{"formula": "Bi3SbTe6", "sg": "R-3m", "case": "zinc in an interstitial position, alloy with an ordered atomic arrangement", "xc": "r2SCAN+rVV10", "distance from the Zn atom to its nearest neighbour, Sb (charge 0) [Å]": 2.62}